When orthorhombic ZrIrZn (space group Pnma) is calculated with r²SCAN, the heat of formation is -0.73 eV atom⁻¹.

When hexagonal CsLi3O2 (space group P6_3/mmc) is calculated with r²SCAN, the heat of formation is -1.50 eV atom⁻¹.

In experiments on PbSO4 (anglesite, Pnma), the formation enthalpy is -919.94 kJ/mol (298 K). We ran PBEsol on tetragonal PbSO4 (space group I4_1/a) and found that its heat of formation is -1.49 eV atom⁻¹.

We ran r²SCAN on CeP2O7 (space group Pa-3) and found that its heat of formation is -2.78 eV atom⁻¹.

When Ba3PN (space group Pnma) is calculated with r2SCAN+rVV10, the heat of formation is -0.98 eV atom⁻¹.

We ran r2SCAN+U on tetragonal Na3MoO4I (space group P4/nmm) and found that its heat of formation is -1.93 eV atom⁻¹.

We ran r²SCAN on tetragonal ZrFe2Si2 (space group I4/mmm) and found that its heat of formation is -0.56 eV atom⁻¹.

We ran r²SCAN on monoclinic PdPtCu (space group C2/m) and found that its heat of formation is -0.12 eV atom⁻¹.

As measured, ThOI2 (phase not stated) has a formation enthalpy of -228.2 kcal/mol (298 K). When orthorhombic ThOI2 (space group Cmcm) is calculated with r2SCAN+rVV10, the heat of formation is -2.46 eV atom⁻¹.

We ran r²SCAN on tetragonal Hf2IrGa8 (space group P4/mmm) and found that its heat of formation is -0.41 eV atom⁻¹.

We ran r2SCAN+rVV10 on trigonal Na3YBr6 (space group P-31c) and found that its heat of formation is -1.92 eV atom⁻¹.

We ran r2SCAN+rVV10 on rhombohedral Hf2CS2 (space group R3m) (nonmagnetic calculation) and found that its heat of formation is -1.20 eV atom⁻¹.

Experiment gives ThSiO4 (I41/amd) a formation enthalpy of -2117.5 kJ/mol (thorite, 298.15 K). We ran r²SCAN on tetragonal ThSiO4 (space group I4_1/amd) and found that its heat of formation is -3.63 eV atom⁻¹.

When orthorhombic PtIrBrCl7 (space group C222) is calculated with r2SCAN+rVV10, the heat of formation is -0.62 eV atom⁻¹.

We ran r²SCAN on monoclinic Fe2SiP (space group P2_1) and found that its heat of formation is -0.24 eV atom⁻¹.

When Pt7Au2Cd3 (space group P2/m) is calculated with PBE, the heat of formation is -0.15 eV atom⁻¹.

When tetragonal Sc2Ir5GeB2 (space group P4/mbm) is calculated with r²SCAN, the heat of formation is -0.84 eV atom⁻¹.

We ran r²SCAN on Th2Rh (space group I4/mcm) and found that its heat of formation is -0.59 eV atom⁻¹.

In experiments on YBi (Fm-3m), the formation enthalpy is -44 kcal/mol (NaCl type). We ran r2SCAN+rVV10 on NaCl-type YBi and found that its heat of formation is -1.14 eV atom⁻¹.

We ran r2SCAN+rVV10 on CsNaBC3 (space group R-3m) and found that its heat of formation is 0.03 eV atom⁻¹.

When hexagonal CsSb4O6I (space group P6/mmm) is calculated with vdW-DF3-opt2, the heat of formation is -1.42 eV atom⁻¹.

When trigonal BaZn2Cl6 (space group P-31m) is calculated with r2SCAN+rVV10, the heat of formation is -1.90 eV atom⁻¹.

We ran r²SCAN on orthorhombic TaWB2 (space group Amm2) and found that its heat of formation is -0.64 eV atom⁻¹.

When hexagonal PbNbS2 (space group P6_3/mmc) is calculated with r²SCAN, the heat of formation is -1.05 eV atom⁻¹.